SnGe3O8 in C2/m, +1% biaxial strain in the (001) plane | PBEsol | computed minimum direct band gap 0.674 eV
PtMn₃ in P6₃/mmc, uniaxially strained by +4.5% along [11̄00] | PET-OMat-S (machine-learned potential) | energy difference ΔE with respect to the unstrained lattice 14.26 meV per atom | longitudinal stress in uniaxial tension (+) or compression (−) 8.562 GPa
Rb₂Te in Fm3̄m, same cell size and shape as Rb₂Se | PBE (remark: without LO-TO splitting) | highest optical phonon frequency at Γ 107 cm-1
Al4P3As in Amm2, +1.2% uniaxial strain along [010] | PBEsol (remark: doubtful) | total (electronic + ionic) dielectric constant 10.8
ordered W₀.₅Mo₀.₅S₁.₅Se₀.₅, ultrathin sheet | PBEsol | hole eff. mass (directional harmonic avg.) 0.511 mₑ
InGaPSb in R3m, at 3 GPa | r2SCAN | cell volume per atom 26.0 Å³/atom
Ge₅SnO₆, ultrathin sheet | PBE | electron band mass 0.89 mₑ
CaSrAsBr in Pmm2, same cell size and shape as SrCaAsI | PET-OMat-S (machine-learned potential) | compression modulus 13 GPa
HfZrO4 in P-4m2, +1.5% biaxial strain in the (001) plane, other dimensions held | WC | energy difference ΔE with respect to the unstrained lattice 8.805 meV per atom | average in-plane stress (σxx + σyy)/2 (tensile > 0) 8.639 GPa
Y2ScInN4 in I-4m2, +1.5% biaxial strain in the (001) plane | PBE (remark: without LO-TO splitting) | highest optical phonon frequency at Γ 485 cm-1
CdAs₂O₆ in P3̄1m, ε_biax = +2% in the (0001) plane | PBEsol | energy difference ΔE with respect to the unstrained lattice 10.49 meV per atom | average in-plane stress (σxx + σyy)/2 (tensile > 0) 7.612 GPa
ScGeGaTe₄ in I4̄m2 | PET-MAD-S 1.6 (machine-learned potential) | cell volume per atom 28.3 Å³/atom
ZrHf₅N₆ in P6̄m2, ε_biax = -3% in the (0001) plane | r2SCAN | cell volume per atom 11.1 Å³/atom
ordered PbZr₀.₅Ti₀.₅O₃ in I4/m, ε_biax = +1% in the (110) plane | PBEsol | energy difference ΔE with respect to the unstrained lattice 2.513 meV per atom | average in-plane stress (σxx + σyy)/2 (tensile > 0) 3.333 GPa
AuPtNb₆ in Pm3̄, ε_biax = -2.4% in the (001) plane | PBE+SOC | DOS within ~0.2 eV of EF 1.171 states/eV per atom
BiVLi₂O₆ in R3 | PBEsol | E_f -1.77 eV atom⁻¹
Hf₂Ti₃C₂N₃ in Imm2 | WC | DOS within ~0.2 eV of EF 0.345 states/eV per atom
hcp Co in P63/mmc, -1% biaxial strain in the (0001) plane | PBEsol | unit-cell edge length a 2.430 angstrom | c-axis lattice parameter 3.983 angstrom | crystallographic density Dx 9.610 g/cm³ | mean nearest-neighbour distance 2.430 angstrom | min. Co–1NN distance 2.430 angstrom | d_max from Co to its first coordination shell 2.436 angstrom; vs measured: unstrained Co (hcp, P63/mmc): a = 2.507, c = 4.07 Å (298 K, average of several determinations); unstrained Co (α, hcp, P63/mmc): density 8.9 g/cm³ (293 K)
ZrSrTe₃ in P6₃/mmc, same cell size and shape as BaZrTe₃ | PBEsol (remark: doubtful) | DOS within ~0.2 eV of EF 0.416 states/eV per atom
HfTi3Si2Ge2 in Pm, at 1.5 GPa | vdW-DF-cx | DOS within ~0.2 eV of EF 0.283 states/eV per atom
GaAl7As4Sb4 in Cm, +1.5% biaxial strain in the (100) plane | MS2 | electron band mass 0.15 mₑ
ordered In₀.₈₇₅Ga₀.₁₂₅As in Pm | LDA | cell volume per atom 26.8 Å³/atom
CuGaSSe in P-6m2 | optB88-vdW (remark: doubtful: it includes the strain energy of another functional's geometry) | E_f -0.30 eV atom⁻¹
Ti₂MoHfO₈ in Cmmm | r2SCAN | crystallographic density Dx 6.172 g/cm³ | mean nearest-neighbour distance 1.979 angstrom | unit-cell edge length a 6.615 angstrom | b lattice parameter 6.648 angstrom | c-axis lattice parameter 6.096 angstrom | ⟨dNN⟩ (Mo site, 6-fold coordination) 2.013 angstrom